DFT results

SrPdAl$_{3}$ (Pnma, orthorhombic) | DFT (r2SCAN) | volume 20.5 A^3/atom
HgMnGeS$_{3}$ (Cmcm, orthorhombic) | DFT (r2SCAN) | volume 20.5 A^3/atom
CuRhF$_{5}$ (C2/c, monoclinic) | r²SCAN+rVV10 | volume 12.4 A^3/atom
Ba2BiIr3O12 (C2/m) | DFT (r2SCAN) | volume 14.0 A^3/atom
SrCaNi$_{4}$Si$_{2}$ (P$\bar{6}$m2, hexagonal) | DFT (r2SCAN) | volume 17.5 A^3/atom
La$_{2}$TiVS$_{6}$ (P2$_{1}$/c, monoclinic) | DFT (r2SCAN) | volume 21.1 A^3/atom
Mg$_{10}$ZnIn$_{6}$ (P$\bar{3}$1m, trigonal) | DFT (r2SCAN) | volume 22.8 A^3/atom
LiPb2SbSe4 (Imma) | r²SCAN+rVV10 | volume 25.7 A^3/atom
KNpO$_{4}$ (P2$_{1}$/c, monoclinic) | DFT (r2SCAN) | volume 17.0 A^3/atom
Sr$_{5}$Mg$_{4}$In$_{4}$ (I4/m, tetragonal) | DFT (r2SCAN) | volume 32.3 A^3/atom
Sc$_{4}$Pt$_{2}$Ga$_{5}$ (P2/m, monoclinic) | DFT (r2SCAN) | volume 18.3 A^3/atom
Mg2RhH5 (P4/nmm) | DFT (r2SCAN) | volume 8.9 A^3/atom
Ti$_{3}$CNS (P$\bar{3}$m1, trigonal) | DFT (r2SCAN) | volume 11.4 A^3/atom
Ag$_{3}$F$_{6}$I$_{2}$Os (C2/m, monoclinic) | DFT (r2SCAN) | volume 20.7 A^3/atom
Na$_{5}$AlS$_{4}$ (P2$_{1}$/m, monoclinic) | DFT (r2SCAN) | volume 22.1 A^3/atom
Ca$_{2}$Y$_{2}$Pt$_{3}$ (R$\bar{3}$m, rhombohedral) | DFT (r2SCAN) | volume 23.7 A^3/atom